HfZr2TiN4 (P4mm), (110) surface, 4.5 Å film
functional: PET-OMat-S (machine-learned potential)
specific surface energy: 1.2 J/m2

(010) monoclinic ordered In₀.₂₅Ga₀.₂₅Al₀.₅N surface (C2/m, no. 12), thickness t = 7.5 Å
functional: r2SCAN
calculated E_gap: 0.0 eV

(11-20) rhombohedral ordered Cd₀.₂Zn₀.₈S₀.₄Se₀.₆ surface (R3m, no. 160), thickness t = 6.0 Å
functional: mBEEF
ionisation energy: 6.3 eV

RaMg2S3 (Immm)
functional: PBEsol
formation energy per atom: -1.6 eV/atom

In2BiO5 (C2/c)
functional: MACE-MPA-0 (machine-learned potential)
remark: without LO-TO splitting
highest phonon wavenumber at q = 0 (without LO–TO splitting): 553 cm-1

kesterite Cu₂ZnGeTe₄, Rh_Cu defect (site 2 of 2), 1/8 substitution
functional: PBEsol
calculated energy gap between occupied and unoccupied states: 0.000 eV

monoclinic MgZn₆O₇ (Cm, no. 8)
functional: DD-r2SCANH
calculated maximum bandgap in the neighbourhood of the Fermi energy: 3.677 eV
calculated energy gap between occupied and unoccupied states: 3.677 eV

orthorhombic WMo₁₁ (Immm, no. 71), W_Mo⁰ defect (site 2 of 5), supercell of 24 atoms
functional: optB88-vdW
near-Fermi-level density of states (DOS, window half-width ≈ 0.4 eV): 0.673 states/eV per atom